{"formula": "gaseous 3-hexyne", "case": "C atom (bonded to 3 H and C; one of 2 alike), isolated molecule", "xc": "HSE06 ΔSCF on r²SCAN+rVV10 geometries", "C 1s BE (vs. E_vac, one-point calibration to experiment) [eV]": 290.61, "C 1s binding energy shift relative to C bonded to 4 H in gas-phase CH4 [eV]": -0.23}
{"formula": "amorphous HfO2 surface with an OH density of 6.7 nm⁻²", "case": "reaction O-H* + Hf(NMe2)4 → O-Hf(NMe2)3* + HNMe2 (Hf(NMe2)4 = tetrakis(dimethylamido)hafnium) at a full inhibitor layer of butanethiol (bound by BuSH + OH* → C4H9S* + H2O; 3.3 per nm²), less one molecule per cell,, 1.19 nm² surface unit cell", "xc": "r²SCAN+rVV10", "remark": "an unconfirmed saddle; one patch of a glass that a learned potential made", "Bader net atomic charge of the reacting O at the saddle point [e]": -1.33, "Bader net atomic charge of the reacting H at the saddle point [e]": 0.57, "Bader net atomic charge of the reacting Hf at the saddle point [e]": 2.49, "Bader net atomic charge of the reacting N at the saddle point [e]": -1.25}
{"formula": "gas-phase reaction Hf(nPr)(OMe)3 → HfH(OMe)3 + propene", "xc": "ωB97M(2)//PBE0-D3(BJ)", "remark": "not checked against measurements", "ΔH(298 K) of reaction [kJ/mol]": 108.4}
{"formula": "monoclinic zirconia", "sg": "P21/c", "case": "substitutional osmium on the zirconium site (OsZr), global-minimum configuration found for each charge state", "xc": "DFT-r2SCAN", "remark": "the supercell may bias an open shell's anisotropy; not checked against measurements", "formation energy shift per percent of tensile biaxial (001) strain, q = -1, at E_F = E_V [meV/%]": 25, "strain sensitivity of the charged-state formation energy at the VBM, q = -1, uniaxial tensile stress along [100], signed per unit tensile strain [meV/%]": -50}